DFT results

Ag2AuSn2 (P3m1, no. 156)
functional: PET-OMat-S (machine-learned potential)
ΔH_f: -0.02 eV per atom